Calculated properties

We ran PBEsol + a wind-force scattering model on the vacancy-mediated jump of one Mn solute atom into an adjacent vacant Mo site in Mo (Im-3m, no. 229) (jump vector (0.5, 0.5, 0.5) in fractional coordinates, jump length 2.73 Å) (remark: the same calculation in r2SCAN missed its lab check; the functionals differ widely; its sign is often wrong in transition metals) and found that its K (= Z*w·ρ, j ∥ jump direction, negative along the electron flow) is -56 μΩ-cm.